DFT results

Mg3CdZn2S6 [Pm, #6] / SevenNet-0 (machine-learned potential) / ΔHf: -1.07 eV per atom